| crystal | space group | theory | absorption threshold for vertical transitions at α = 1 μm⁻¹ [eV] | calculated absorption onset relative to the band gap [eV] | absorption threshold for vertical transitions at α = 10 μm⁻¹ [eV] | direct-transition absorption coefficient α(589 nm) [per μm] | ideal solar cell efficiency for a 0.5 μm thick absorber with direct absorption only [%] |
|---|---|---|---|---|---|---|---|
| C10H12BrNO4 | No. 2 | r²SCAN+rVV10 shifted to the HSE06 gap | 4.13 | 0.03 | 4.16 | 0.00 | 0.0 |
| C10H18O4S2 | P21/c | r²SCAN+rVV10 shifted to the HSE06 gap | 5.94 | 0.03 | 6.47 | 0.00 | 0.0 |
| Cd(H2PO4)2·2H2O | P21/c | r²SCAN+rVV10 shifted to the HSE06 gap | 7.32 | 0.91 | 8.04 | 0.00 | 0.0 |
| C4H5N3O5 | P-1 | r²SCAN+rVV10 shifted to the HSE06 gap | 3.67 | 0.06 | 3.72 | 0.00 | 0.6 |